DFT results

Ag2 Ga2 S1 Se3 (space group C2) by rev-vdW-DF2 => calculated energy band gap 0.43 eV
Ir5 Ta1 (space group Cmmm), (010) surface, 5.8 Å thick layer by HSE03 => calculated energy band gap 0.00 eV